Calculated properties

At the DFT-r2SCAN level, NiCuZn2 (space group Fm-3m) shows a density of 8.76 g/cm³, an energy above competing phases of 13 meV/atom, a cohesive energy of 3.04 eV/atom and a states at Fermi level of 0.37 per eV per atom. At the DFT-r2SCAN level, Li3Ga (space group Fm-3m) shows an energy of formation of -0.21 eV per atom. According to DFT-PBE, LuMoCS (space group P6$_3$mc, No. 186) has a volume of 14.5 Å³ per atom. According to DFT-r2SCAN, Ge$_2$AsP$_3$ (space group Pnma, No. 62) has an energy of formation of -0.03 eV per atom. According to r2SCAN+rVV10, (POBr$_3$)$_2$(Br$_2$) (space group P$\bar{1}$, No. 2) has a net moment of 0.00 μB per atom. At the r2SCAN+U level, MnO (space group Cmmm) shows a largest atomic moment of 4.24 μB, a magnetisation of 0.00 T and a lead of parallel spins over the best other order of -94 meV per magnetic atom. When MnO (phase not stated) is measured, the ordered moment is 4.58 μB (for Mn, type-II antiferromagnetic phase). According to DFT-r2SCAN, Cu$_3$CoCrSe$_4$ (space group P$\bar{4}$2m, No. 111) has a net moment of 0.00 μB per atom. At the DFT-HSE06 level, vacancy-ordered double perovskite Cs2PdBr6 (space group Fm-3m) shows a calculated least direct gap of 1.54 eV. At the HSE06, on PBEsol's cells level, RbCdBrCl$_2$ (space group P4/mbm, No. 127) shows a HSE06 gap's slope with pressure of 118.6 meV per GPa. According to DFT-PBE, LuCuGe (space group P6$_3$mc, No. 186) has a volume of 18.1 Å³ per atom. According to r2SCAN+rVV10, Fr$_2$MgSnTe$_4$ (space group Fddd, No. 70) has a net moment of 0.00 μB per atom. At the r2SCAN+rVV10 level, Co$_2$(AsO$_4$)F (space group I4$_1$/amd, No. 141) shows a density of 4.74 g/cm³ and a cohesive energy of 4.68 eV/atom.